{"compound": "α-cristobalite SiO2(101) slab with single (Q3) silanols at a coverage of 4.9 nm⁻²", "system": "C atom (in C3H10HfNO2; bonded to 3 H and C) of the adsorbed product of the step O-Hf(NEtMe)2(OH)* + H2O → O-Hf(NEtMe)(OH)2* + HNEtMe (earlier: Hf(NEtMe)4 binds at O-H and loses NEtMe as HNEtMe, then H2O replaces the grafted group's NEtMe with OH, releasing HNEtMe), θ = 0.61 nm⁻²", "method": "r²SCAN on r²SCAN+rVV10 geometries", "remark": "the product may have lower forms", "ground-state QTAIM charge of C [e]": 0.04, "final-state partial charge on C from Bader analysis, including the charge of the core hole [e]": -1.08, "adsorbate Bader electron gain in the core-hole state (overstates charge transfer)": 0.07}
{"compound": "a-HfO2 (6.7 OH/nm²)", "system": "C atom (in C5HF6O2; bonded to 3 F and C; one of 2 alike) of reacted hexafluoroacetylacetone (enol) (split into C5HF6O2 (on Hf) and H (on O)), θ = 0.84 nm⁻²", "method": "r²SCAN on r²SCAN+rVV10 geometries", "remark": "one small patch, and a learned potential made the glass; other products may be lower", "ground-state QTAIM charge of C [e]": 1.84, "final-state partial charge on C from Bader analysis, including the charge of the core hole [e]": 0.91, "adsorbate Bader electron gain in the core-hole state (overstates charge transfer)": 0.10, "initial-state C 1s CLS range over like atoms (max − min) [eV]": 0.32}
{"compound": "pristine TiN (100) facet", "system": "C atom (bonded to 2 H and 2 C; one of 2 alike) of intact adsorbed trimethyl(pyrrolidino)silane, θ = 0.86 nm⁻²", "method": "r²SCAN on r²SCAN+rVV10 geometries", "ground-state QTAIM charge of C [e]": 0.06}
{"compound": "Ru(0001) slab with an ordered (2×2) overlayer of O adatoms in threefold hcp positions (¼ monolayer)", "system": "C atom (in C2H5Zn; bonded to 2 H, C and Zn) of the adsorbed product of the step ZnEt2 → ZnEt* + Et*, θ = 0.99 nm⁻²", "method": "r²SCAN on r²SCAN+rVV10 geometries", "remark": "the product may have lower forms", "ground-state QTAIM charge of C [e]": -0.32, "final-state partial charge on C from Bader analysis, including the charge of the core hole [e]": -1.12, "adsorbate Bader electron gain in the core-hole state (overstates charge transfer)": 0.64}